* (1 0 0)-oriented Hg3SSe2 surface (space group Cmc21), 19.2 Å slab: HLE17 calculated band gap Eg 0.70 eV
* titanium vanadium tungsten silicide TiV2WSi2 (space group Pm): PBEsol+DMFT calculated band gap Eg 0.00 eV